At the PBEsol level, Ba3Sn2O7 (Cmmm) (+1% biaxial strain in the (001) plane) shows a strain-induced change in total energy of 1.535 meV per atom and an avg. in-plane stress (+ = tension) of 1.520 GPa.

According to r²SCAN, TiGeO4 (I-4m2) (-1% biaxial strain in the (001) plane) has a strain-induced change in total energy of 2.200 meV per atom and an avg. in-plane stress (+ = tension) of -3.328 GPa.

At the LDA level, Mg₃SSe₂ (Immm, No. 71) (+1% biaxial strain in the (001) plane) shows a strain-induced change in total energy of 1.795 meV per atom and an avg. in-plane stress (+ = tension) of 1.477 GPa.

According to CHGNet 0.3.0+D3(BJ) (machine-learned potential), TeSe₂ (R3̄m, No. 166) (+3% biaxial strain in the (0001) plane, other dimensions held) (remark: doubtful: it relaxed to a cell whose proportions differ from the given one's by over 8%) has a strain-induced change in total energy of 7.918 meV per atom and an avg. in-plane stress (+ = tension) of 1.444 GPa.

At the PET-OMAD-S (machine-learned potential) level, ScInN2 (R-3m) (+1.6% biaxial strain in the (0001) plane) shows a strain-induced change in total energy of 7.567 meV per atom and an avg. in-plane stress (+ = tension) of 6.298 GPa.

According to PET-OMAD-S (machine-learned potential), AgNi₄Zr (F4̄3m, No. 216) (+2.4% biaxial strain in the (001) plane) has a strain-induced change in total energy of 12.53 meV per atom and an avg. in-plane stress (+ = tension) of 6.299 GPa.

According to r²SCAN, α-strontium metasilicate (+0.8% biaxial strain in the (100) plane) has a strain-induced change in total energy of 0.941 meV per atom and an avg. in-plane stress (+ = tension) of 1.248 GPa.

According to SevenNet-l3i5 (machine-learned potential), purple plague (gold dialuminide) (Fm3̄m, No. 225) (+2.4% biaxial strain in the (001) plane, other dimensions held) has a strain-induced change in total energy of 13.46 meV per atom and an avg. in-plane stress (+ = tension) of 4.560 GPa.